DFT-PBEsol predicts that UNi₄Al in F-43m, no. 216 has a lowest zone-center optical phonon frequency (negative if imaginary) of -52.02 1/cm.
MACE-MPA-0 (machine-learned potential) gives Ni₅AgCu₄Sn₂ in Cm, no. 8 a lowest zone-center optical phonon frequency (negative if imaginary) of -34.49 1/cm.